Calculated properties

Pb2I3Br (space group R3m) by HSE06 => computed lowest direct bandgap 3.22 eV
trigonal Ni2GaSn2 (0001) (space group P-3m1), no spin by r²SCAN => work function φ 4.64 eV